Simulation summary

r²SCAN ΔSCF gives Al-site Sc neighboring Al-site Ge (ScAl–GeAl) in 2H-aluminium nitride (charge +1, atom: Sc with 4 N at 2.03 to 2.08 Å, part of the defect) (remark: such values missed their lab check, which had only other elements) a Sc 2p core-level binding energy shift relative to substitutional Sc on the Al site in charge state 0 of 0.58 eV, an initial-state term of ΔE<sub>B</sub>(Sc 2p) (reference: Sc on the Al site, defect charge 0) of 0.60 eV and a final-state screening term in ΔE<sub>B</sub>(Sc 2p) relative to Sc_Al(q = 0) of -0.02 eV.

r²SCAN-D4/SMD//B3LYP-D4 gives OH⁻ attack on a Zr(OH)<sub>3</sub>-OZr(OH)<sub>3</sub> cluster representing ZrO<sub>2</sub> with Zr–O bond rupture in aqueous medium (1 further explicit water, etchant at 1 mol/L, hydrolysis) (remark: this method missed its lab check; the metal has fewer neighbors than in many solids, so may react far more easily than its film; the metal may hold too few waters; with so few waters the barrier may be far off; ωB97M-V's barriers on metals are below measured ones; forms with a further bridge, which can be much lower, were left out) an activation free energy at 25 °C (largest rise from the reactants or any earlier minimum) of 52.1 kJ/mol and a log10 of the Eyring rate constant per bond (s⁻¹) at 25 °C and 1 M etchant of 3.7.

binary-encounter-Bethe (BEB) theory on Hartree-Fock orbitals with an ωB97M-V threshold predicts that gaseous Ca(allyl) (name: (allyl)calcium) (remark: this method missed its lab check) has a peak electron-impact TICS of 12.7 Å².

LC-ωPBE-D3(BJ)/SMD//B3LYP-D4 predicts that Si-Ge bond oxidation by H<sub>2</sub>O<sub>2</sub> + HF in water (SiGe, cluster model SiH<sub>2</sub>(OH)-GeH<sub>3</sub>) (stepwise oxidation by 1 molar preassociated etchant with 3 added explicit waters) (remark: this method missed its lab check; the change with temperature is unreliable; ωB97M-V's barriers for Ge and SiGe are far above those from measured etch rates) has a common logarithm of the transition-state theory (TST) rate per bond per second with 1 molar pre-associated etchant at 80 °C of -3.8.

r²SCAN+rVV10 with PBEsol's Born charges and ε∞ gives the 16-formula-unit anatase TiO<sub>2</sub> cell containing 1 substitutional Zn_Ti and 2 interstitial H_i (lowest-energy configuration found, relaxed to zero stress, space group P1, parent anatase axes with a ≤ b, single domain at 0 K and constant strain) (remark: this method missed its lab check) a dielectric constant along b between fields of ±1 MV/cm of 59.9, a polarisation response to a 1 MV/cm field along b, in the less polarisable sense of 5.04 μC cm⁻², an energy storage density at 1 MV/cm along b, in the stiffer direction of 2.45 J/cm³, an induced polarisation along the b axis at 1 MV/cm (softer polarity) of 5.38 μC cm⁻² and a W<sub>st</sub> (1 MV/cm, E ∥ b, softer sense) of 2.64 J/cm³.

PBEsol ΔSCF on r²SCAN+rVV10 geometries predicts that an N atom (in C8H24N4Zr; bonded to 2 C and Zr, and to Si of the surface; one of 2 alike) of reacted Zr(NMe2)4 (split into C4H12F2N2Zr (with F2 from the slab, with no bond to the surface) and 2 × C2H6N (on Si)) on Si(100)-(2×1), with one F on each dimer atom (coverage 0.85 per nm²) (remark: its lab check passed, but had no case like this; other products may be lower) has a BE(N 1s) relative to E<sub>vac</sub> of the surface prior to adsorption (single-line experimental calibration) of 404.53 eV.

LAK ΔSCF on r²SCAN geometries gives a Ga atom (neighbours O at 1.79, 1.81, 1.89 and 1.92 Å; nearest metal Zn at 2.66 Å) in a-In–Ga–Zn–O with cation ratio In:Ga:Zn = 5:1:6 (non-defective cell, melt-quench realization 6) (remark: not checked against measurements; a learned potential made the glass) a Ga 2p core-level binding energy shift relative to the Ga average in the defect-free film of -0.21 eV.

r²SCAN+rVV10//rev-vdW-DF2 gives cyclo[C(CH<sub>2</sub>CH<sub>3</sub>)(SiI<sub>3</sub>)CHCHCHCH](ads) on CoSi<sub>2</sub>(110), Co/Si-terminated (remark: the same calculation in rev-vdW-DF2 missed its lab check on binding energies) a free energy of adsorption with harmonic vibrational contributions at 200 °C and 10 Pa of 0.16 eV, a free energy of adsorption with harmonic vibrational contributions at 300 °C and 10 Pa of 0.46 eV and a free energy of adsorption with harmonic vibrational contributions at 400 °C and 10 Pa of 0.75 eV.

HSE06 predicts that Hf-site Nb neighboring Hf-site Lu (NbHf–LuHf) in m-hafnium(IV) oxide (charge +1, spin 1/2, about C1 symmetry, nucleus: O with 1 Nb at 1.89 Å, 1 Hf at 2.21 Å and 1 Lu at 2.21 Å, 2.85 Å from the atom with the most spin) has a ¹⁷O Fermi contact term of -5.13 MHz, a ¹⁷O dipolar hyperfine coupling T (A∥ = a<sub>iso</sub> + 2T) of -4.17 MHz, a ¹⁷O nuclear quadrupole coupling e²Qq/h of -0.88 MHz, an EFG asymmetry parameter η of 0.89, a net unpaired spin inside the atomic Voronoi polyhedron of 0.022 electrons and a N<sub>s</sub>↑ − N<sub>s</sub>↓ in the atom's PAW sphere of 0.001 electrons.

r²SCAN+rVV10 gives the reaction Si-N + CH3OH → Si-OCH3 + H-N of one molecule with one Si-N bond in amorphous SiBCN with 8% H (modelled as Si28B24N54C8H10) (at one 1.79 Å bond picked as typical, with the attacked Si bonded to 4 N, and the leaving N to 3 Si at angles of 114° and 132° to the bond, before the molecule comes) (remark: the glass is a bond-switching model) a Bader charge on Si at the site of attack of 3.10 e and a net Bader charge on the departing N of -2.32 e.

HSE06 predicts that Al-site Mg (MgAl) in theta-aluminum(III) oxide (C2/m, #12) (charge 0, spin 1/2, on the Al site with 6 O at a mean 1.93 Å, about C1 symmetry, nucleus: Mg with 6 O at 1.96 to 2.12 Å, part of the defect, 2.12 Å from the atom with the most spin) (remark: HSE06, which gave the structure, may spread the hole too far; the isotropic part lacks core polarization) has a ²⁵Mg isotropic hyperfine coupling constant of 1.83 MHz and a b(²⁵Mg) = (A∥ − a)/2 of -0.26 MHz.

HSE06-D3(BJ)//r²SCAN+rVV10 with a ωB97M-V cluster correction gives the etch step (*O)SiF3 + CF3(g) → *O• + SiF3(CF3)(g) (CF3• breaking the last Si-O back bond, from the Si side; once the site has reacted with 2 HF) on am-SiO<sub>2</sub> with 4.1 F per nm² of surface (initial bond lengths at one Si site: Si–F 1.56, 1.57, 1.57 Å, Si–O 1.60 Å, cell area 1.45 nm²) (remark: not checked against measurements; one patch of a glass that a learned potential made; one site of one small amorphous model; the surface is metastable, as it has a lower form) an adsorption energy of the unreacted molecule (negative = exothermic) of -0.14 eV.

RPBE on r²SCAN geometries gives Ir diffusion by exchange with a vacancy in trigonal V<sub>2</sub>N (divanadium nitride) (P-31m, #162) (substitutional on the V site, paired with a V vacancy, chemical potentials limited by the elemental phases or spontaneous vacancy formation, competing compounds neglected) (remark: the same calculation in r2SCAN missed its lab check; diffusion in real samples may be far faster) a diffusion activation energy at the equilibrium vacancy concentration under V-rich conditions of 4.55 eV and a diffusion activation energy at the equilibrium vacancy concentration under N-rich conditions of 3.27 eV.

r2SCAN gives P on Ge's site next to a vacancy of Si in zinc-blende SiGe (F-43m) (an ordered alloy, net spin 2 μB at charge -1 and 1 μB at charge -2) (remark: the spin is unsure; such barriers missed their lab check, and real ones can be far lower) a classical e⁻ capture barrier (CCD curve crossing, q<sub>initial</sub> = -1) of 0.00 eV, a Marcus barrier height for electron trapping at the defect with charge -1 of 0.00 eV and a Marcus barrier for hole capture in charge state -2 of 0.66 eV.

r²SCAN+rVV10//rev-vdW-DF2 gives CHCCHCHO* → CHCHCCH* + O* on Rh(100) (remark: the same calculation in rev-vdW-DF2 missed its lab check) an intrinsic activation energy of the surface step, from the adsorbed reactant of 1.18 eV.

r²SCAN+rVV10//rev-vdW-DF2 predicts that the reaction Cu(dmap)2* → Cu(dmap)* + dmap* on Al-terminated θ-CuAl2(001) precovered with 2.7 C2H5 per nm² (1.83 nm² cell, dmap: 1-dimethylamino-2-propoxide) (remark: the same calculation in rev-vdW-DF2 missed its lab check on clean surfaces' barriers; the saddle has no imaginary mode on a rigid slab; the surface itself rearranges; the clean surface's value is doubtful) has a transition-state energy relative to that on the clean surface, both referenced to the gas phase of -0.26 eV.

B3LYP-D4/C-PCM predicts that Zr(OH)<sub>3</sub>–NHZr(OH)<sub>3</sub> in aqueous solution (prior to attack on the bond marked by the dash) has a Zr–N(leaving group) distance of 2.279 Å.

r²SCAN+rVV10 gives Hf-doped layered hexagonal ZnO with charge-compensating cation vacancies (Hf on 4.17%, vacancies on 4.17% of cation sites), layers held flat (stress-free, Zn<sub>44</sub>Hf<sub>2</sub>O<sub>48</sub> SQS supercell, one configuration) (remark: not checked against measurements) a ΔE relative to wurtzite of 71.1 meV per formula unit.

r²SCAN+rVV10 predicts that the reaction N-GaMe2* + NH2 → N-GaMe(NH2)* + Me (ligand's substitution by a radical; following N-H* + GaMe3 → N-GaMe2* + CH4; the grafted Ga is bonded to one N and one NH2 of the surface) on GaN (10-10) surface, NH<sub>2</sub>:Ga = 1:1 and H:N = 1:1 in the top layer, NH<sub>2</sub> on Ga and H on N (A = 0.99 nm² per surface cell) has a zero-point vibrational contribution to the activation energy out of the adsorbed precursor state of 0.05 eV, a ZPE correction to the apparent activation barrier, measured from the separated reactants of 0.11 eV, a zero-point vibrational energy (ZPVE) correction to the adsorption energy of the reactant before it reacts of 0.06 eV and a change in zero-point energy from the separated reactants to the separated products of 0.02 eV.

RPBE on r²SCAN+rVV10 geometries predicts that a slab of Pca2_1 HfO<sub>2</sub>(111) in contact on both sides with the (111) surface of short-circuited nickel electrodes (single-domain slab with 6 cation planes, fcc nickel strained to fit it, atomically abrupt interfaces, polarization measured from the cubic fluorite structure) (remark: the same calculation in HSE06 missed its lab check) has an E<sub>C</sub> − E<sub>F</sub> at the interface that the polarisation points away from of 1.86 eV, an electron barrier height for polarization directed toward the interface of 1.90 eV, an E<sub>F</sub> − E<sub>V</sub> at the interface that the polarisation points away from of 2.68 eV and a hole Schottky barrier height with polarization pointing toward the interface of 2.64 eV.

PBEsol predicts that tetragonal (P42/nmc) Hf0.5Zr0.5O2 with Sc on 9.38% of the cation sites and V on 9.38% of the cation sites (stress-free, one quasi-random Hf13Zr13Sc3V3O64 cell) (remark: not checked against measurements) has a smallest pseudocubic lattice constant of 5.025 Å, a pseudocubic lattice parameter b<sub>pc</sub>, with a<sub>pc</sub> ≤ b<sub>pc</sub> ≤ c<sub>pc</sub> of 5.073 Å and a longest pseudocubic lattice constant of 5.182 Å.

LAK on r²SCAN geometries predicts that an O atom (bonded to 2 In and 1 Ga; 2.80 Å from the defect) at an O vacancy holding one H (charge +1; as H on metal; the missing O was bonded to 2 In and 1 Ga; nearest metals Ga at 2.0 Å, In at 2.3 Å, In at 2.7 Å, Zn at 3.7 Å and Ga at 3.8 Å) in a-In–Ga–Zn–O with cation ratio In:Ga:Zn = 10:1:1 (remark: such values missed their lab check; a learned potential made the glass) has an electric quadrupole coupling constant C_Q of the O-17 nucleus of -4.48 MHz.

r2SCAN predicts that an O atom (bonded to 1 In and 3 Zn; 3.69 Å from the defect) at interstitial H (charge +1; as a hydroxyl; nearest metals Zn at 2.4 Å, Zn at 2.4 Å, Zn at 2.5 Å, Zn at 2.5 Å and In at 3.0 Å) in non-crystalline In-Zn oxide of metal composition In:Zn = 1:3 (remark: not checked against measurements; a learned potential made the glass; includes a lasting rearrangement of the glass; without the cell's charged background, about 0.2 eV higher per unit of positive charge; with the core hole its sign may differ) has an O 1s binding energy shift in the initial-state approximation, relative to the O mean in the pristine film of -0.12 eV and an initial-state O 1s core-level shift (CLS) from the same atom's binding energy in the pristine structure of 0.03 eV.

r²SCAN+rVV10 gives an O vacancy near the interface of SiO2 on Si0.75Ge0.25(001) strained to Si (5.7 Å into the amorphous SiO2 from interface 1, total charge 0, reaction: Si-Si + a free H atom → Si• + H-Si, or a bridge of H) (remark: one path at one site in one model; the start is hardly a minimum; not checked against measurements) an E<sub>a</sub> (forward) of 0.01 eV and an energy of reaction (final minus initial state) of -1.64 eV.